DFT results

[HSE06 hybrid DFT] CrW2Mo2O15 [P-1]: computed band gap = 3.2 eV